Q: What does LAK on r²SCAN geometries give for an O atom (bonded to 1 In and 3 Zn; 3.49 Å from the defect) at an O vacancy holding one H (charge +1; as H on metal; the missing O was bonded to 3 In and 1 Zn; nearest metals In at 2.0 Å, In at 2.4 Å, In at 2.5 Å, Zn at 2.9 Å and In at 3.4 Å) in a-InGaZnO (In:Ga:Zn = 5:1:3) (remark: such values missed their lab check; a learned potential made the glass; the structure isn't a minimum in HSE06)?
A: The ¹⁷O quadrupole coupling C_Q (eQV_zz/h) is 2.92 MHz.

Task: estimate the HSE06 on r²SCAN geometries result for an O atom (bonded to 1 Ga and 2 Zn; 3.81 Å from the defect) at an O vacancy holding two H (charge 0; as two H on metals; the missing O was bonded to 2 In and 2 Zn; nearest metals Zn at 2.1 Å, Zn at 2.2 Å, In at 2.2 Å, In at 2.5 Å and Zn at 3.5 Å) in a-InGaZnO (In:Ga:Zn = 1:1:2) (remark: such values missed their lab check; a learned potential made the glass).
Answer: ¹⁷O quadrupole coupling C_Q (eQV_zz/h) 4.59 MHz